DFT results

1. NbP in P6₃/mmc: DFT (PBEsol) formation enthalpy -1.05 eV atom⁻¹
2. Ag₇Cu₅Sn₃Sb in Pmm2: DFT (PBE) formation enthalpy 0.05 eV atom⁻¹